{"compound": "C at interstitial positions of the Σ5 (310)[001] symmetric tilt grain boundary in fcc Cu", "system": "0 K tensile test normal to the grain boundary with no lateral cell relaxation, one C atom for every 0.20 nm² of boundary, 40-site bicrystal model measuring 3.6 Å in its narrowest direction with a boundary every 12 Å", "method": "DFT-r2SCAN", "remark": "not checked against measurements", "relative change in theoretical tensile strength from the clean GB [%]": -11.3}
{"compound": "fcc Au with Pb in place of Au at its Σ7 (321)[-111] symmetric tilt grain boundary", "system": "0 K tensile test normal to the grain boundary with no lateral cell relaxation, one Pb atom for every 0.32 nm² of boundary, 44-site bicrystal model measuring 5.1 Å in its narrowest direction with a boundary every 12 Å", "method": "DFT-r2SCAN", "remark": "not checked against measurements; the boundary with Pb rearranged before its highest stress", "relative change in theoretical tensile strength from the clean GB [%]": -32.2}
{"compound": "Σ9 (221) symmetric tilt boundary about [1-10] in fcc Al, with Hg on an Al site", "system": "0 K tensile test normal to the grain boundary with no lateral cell relaxation, one Hg atom for every 0.48 nm² of boundary, 80-site bicrystal model measuring 5.6 Å in its narrowest direction with a boundary every 14 Å", "method": "DFT-PBEsol", "remark": "not checked against measurements; the clean boundary gave way in part first, so it may depend much on the loading steps; too small to tell from the scatter between runs", "relative change in theoretical tensile strength from the clean GB [%]": -7.1}